* Ba2MnSi3 in Fmmm, no. 69: hybrid DFT (HSE06) net moment 0.70 μB per atom
* (100) IrCo7Ni2 surface in C2/m, no. 12, 6.2-Å-thick slab: PBEsol+SOC net moment 1.38 μB per atom